Computed values

formula  symmetry  case  theory  result
RbMg2Mn2As3  P4mm  -  DFT-r2SCAN  density 3.97 g/cm³; energy above competing phases -7 meV/atom; cohesive energy 3.08 eV/atom
monoclinic Ti3LiO5  No. 8  compare: mixture  LDA against the same mixture  energy in LDA above the mixture of its competing phases -9 meV per atom